First-principles data

At the DFT-r2SCAN level, Mg2InSi [P2_1/m] shows an unscreened free-carrier plasma energy ħω_p of 5.10 eV, a smallest principal Drude plasma energy ħω_p of 4.61 eV, a ħω of the lowest plasmon of 12.94 eV, a fraction of incident sunlight absorbed by an opaque specimen of 36 %, a visible light transmittance of a 10 nm film of 11 % and a hyperbolic spectral bandwidth Δ(ħω) of 0.00 eV. At the DFT-r2SCAN level, Ti2Rh4Zn3 [P-3m1] shows an imaginary part of the interband dielectric function at 3 eV of 20 and an imaginary part of the interband dielectric function at 5 eV of 7.9. According to DFT-r2SCAN, Ti4Cu2In5 [P2/m] has an elastic stiffness constant C46 of 2.5 GPa. At the DFT-r2SCAN level, YPd5Ga7 [Imm2] shows an ε′(633 nm) of -4.8 and an ε″(633 nm) of 17. At the DFT-r2SCAN level, La2Ru3Si [R-3m] shows a 5d orbital population per La atom (occupied states) of 2.3, a centroid of the occupied La 5d PDOS (E_F = 0) of -2.45 eV, a 4f orbital population per La atom (occupied states) of 0.3, a centroid of the occupied La 4f PDOS (E_F = 0) of -1.48 eV, a 4d orbital population per Ru atom (occupied states) of 7.4 and a centroid of the occupied Ru 4d PDOS (E_F = 0) of -1.88 eV. At the r²SCAN shifted to the HSE06 gap level, CsKCrO4 [P2_1/m] shows a n(0) of 1.82, a high-frequency relative permittivity of 3.30, a refractive index at a wavelength of 589 nm of 1.86, a long-wavelength birefringence of 0.022, a birefringence at a wavelength of 589 nm of 0.024 and an Abbe number of 23. According to DFT-r2SCAN, La2Pt4Ge3P [P-4m2] has a formation energy from the elements of -1.05 eV per atom. According to DFT-r2SCAN, AmCl3 [P6_3/m] has a formation energy from the elements of -2.32 eV per atom. In the lab, AmCl3 (P63/m) shows a formation enthalpy of -977.8 kJ/mol, or -2.534 eV/atom (298.15 K). At the r²SCAN+rVV10 level, C13H11NO3S [P-1] shows a ΔE(VB1–VB2) of 0.05 eV. At the r²SCAN+rVV10 level, C2H6O2N4 [P2_1/c] shows a calculated minimum direct band gap of 3.16 eV. According to r²SCAN+rVV10, C25H32F6NO2PRu [P1] has a formation energy from the elements of -0.44 eV per atom. According to r²SCAN shifted to the HSE06 gap, BaCuV2O7 [Pnma] has a refractive index along the a axis at 589 nm of 2.05, a refractive index n_b at 589 nm of 2.04 and a refractive index along the c axis at 589 nm of 1.94.